DFT results

r²SCAN+rVV10 gives Sc₂AsSe [P6₃/mmc, No. 194] a magnetic moment of 0.00 μB per atom.
HSEsol predicts that Mg15SnTe8S8 [C2] has a magnetic moment of 0.00 μB per atom.